1. La3NbO7 [Cmcm, #63], point defect Ce_{La} (4-fold site), on 1 of 12 sublattice sites: GGA-PBEsol (remark: doubtful: the moment doesn't fit the electron count, so bands are partly filled on this k-mesh) total magnetic moment per cell 0.823 Bohr magnetons, maximum site-projected spin moment 0.716 Bohr magnetons
2. InGa7Te3Se5 [P3m1, #156], point defect Sn_{Ga} (site 3 of 7), on 1 of 21 sublattice sites: HSE06+D3(BJ) (remark: doubtful) total magnetic moment per cell 1 Bohr magnetons
3. defect chalcopyrite manganese selenogallate, point defect Cr_{Mn}, on 1 of 5 sublattice sites: r²SCAN total magnetic moment per cell 24 Bohr magnetons, maximum site-projected spin moment 4.443 Bohr magnetons
4. K2PtC6N6 [P-31m, #162], point defect Ga_{C}, on 1 of 18 sublattice sites: WC total magnetic moment per cell 1 Bohr magnetons, maximum site-projected spin moment 0.852 Bohr magnetons
5. TiAgF6 [P-1], neutral Ag interstitial, 32-atom cell: r²SCAN total magnetic moment per cell 3 Bohr magnetons, maximum site-projected spin moment 0.585 Bohr magnetons
6. scheelite scandium orthovanadate, point defect Pb_{V}, on 1 of 4 sublattice sites: GGA-PBEsol total magnetic moment per cell 0.993 Bohr magnetons, maximum site-projected spin moment 0.103 Bohr magnetons
7. bismuth triselenide (Bi2Se3) [R-3c, #167], point defect Sn_{Bi}, on 1 of 12 sublattice sites: r²SCAN (remark: doubtful: the moment doesn't fit the electron count, so bands are partly filled on this k-mesh) total magnetic moment per cell 0.558 Bohr magnetons, maximum site-projected spin moment 0.100 Bohr magnetons
8. Zn3Ga2Si3N8 [Cmm2, #35], point defect V_{N}× (next to 1 Ga and 3 Si), 32-site supercell: r2SCAN+D4 (remark: doubtful) total magnetic moment per cell 0.333 Bohr magnetons, maximum site-projected spin moment 0.034 Bohr magnetons
9. CsKS [P4/nmm, #129], point defect V_{Cs}×, 24-site supercell: PBEsol+D3(BJ) (remark: doubtful: the moment doesn't fit the electron count, so bands are partly filled on this k-mesh) total magnetic moment per cell 0.877 Bohr magnetons, maximum site-projected spin moment 0.072 Bohr magnetons
10. SrCoSeO6 [P312, #149], point defect Co_{i}×, 27-site supercell: HSE06 total magnetic moment per cell 0.000 Bohr magnetons, maximum site-projected spin moment 0.000 Bohr magnetons
11. Li7TaO6 [R3], Co substituting for Li (site 1 of 3), 1 in 14: r²SCAN total magnetic moment per cell 2 Bohr magnetons, maximum site-projected spin moment 1.926 Bohr magnetons
12. CaMg6VO8 [P4/mmm, #123], point defect v_{Mg}× (site 1 of 3), 32-site supercell: r2SCAN+D3(BJ)-ATM total magnetic moment per cell 4 Bohr magnetons, maximum site-projected spin moment 1.668 Bohr magnetons
13. Mg2Cd2Se3Te [C2, #5], point defect Cu_{Cd}, on 1 of 8 sublattice sites: GGA-PBEsol (remark: doubtful: the moment doesn't fit the electron count, so bands are partly filled on this k-mesh) total magnetic moment per cell 0.718 Bohr magnetons, maximum site-projected spin moment 0.204 Bohr magnetons
14. Fe3Pd13 [Amm2, #38], point defect Ag_{Pd} (site 3 of 7), on 1 of 26 sublattice sites: GGA-PBEsol (remark: doubtful) total magnetic moment per cell 27.52 Bohr magnetons
15. TaNb4V2N7 [P-6m2, #187], point defect C_{N} (site 2 of 4), 3.57% C-doped: GGA-PBEsol (remark: doubtful) total magnetic moment per cell 0.327 Bohr magnetons, maximum site-projected spin moment 0.022 Bohr magnetons
16. La2ZnVO6 [R-3, #148], point defect Al_{Zn}, on 1 of 4 sublattice sites: r2SCAN+D3(BJ)-ATM total magnetic moment per cell 5 Bohr magnetons, maximum site-projected spin moment 1.083 Bohr magnetons
17. tetragonal AGS, point defect Bi_{Ag}, 25% Bi-doped: LDA (remark: doubtful: the moment doesn't fit the electron count, so bands are partly filled on this k-mesh) total magnetic moment per cell 0.512 Bohr magnetons, maximum site-projected spin moment 0.356 Bohr magnetons
18. Sr3Al2Hf3O12 [R3, #146], point defect Hf_{Al}× (site 2 of 2), 40-site supercell: r2SCAN+D3(BJ)-ATM total magnetic moment per cell 0.908 Bohr magnetons, maximum site-projected spin moment 0.103 Bohr magnetons
19. HfSn3S8 [Pm], neutral Sn vacancy (site 1 of 3), 24-atom cell: r²SCAN (remark: doubtful) total magnetic moment per cell 0.117 Bohr magnetons, maximum site-projected spin moment 0.023 Bohr magnetons
20. Ag3VSe4 [P-43m, #215], neutral vanadium antisite on the Ag site, 32-site supercell: r²SCAN total magnetic moment per cell 4 Bohr magnetons, maximum site-projected spin moment 1.815 Bohr magnetons
21. NaZnSO4F [C2/c], neutral S vacancy, 32-atom cell: r2SCAN+D4 total magnetic moment per cell 6 Bohr magnetons, maximum site-projected spin moment 1.470 Bohr magnetons
22. pseudo-hollandite TlCr5Se8, point defect Tl_{i}×, 28-site supercell: SCAN+rVV10 total magnetic moment per cell 31 Bohr magnetons, maximum site-projected spin moment 3.224 Bohr magnetons
23. Mg4Zn3O7 [Imm2, #44], point defect N_{O} (site 4 of 7), 14.3% N-doped: GGA-PBEsol (remark: doubtful) total magnetic moment per cell 0.333 Bohr magnetons, maximum site-projected spin moment 0.231 Bohr magnetons
24. AlPS3Se [P1], As substituting for S (site 2 of 3), 1 in 18: r2SCAN+D3(BJ)-ATM total magnetic moment per cell 1 Bohr magnetons, maximum site-projected spin moment 0.378 Bohr magnetons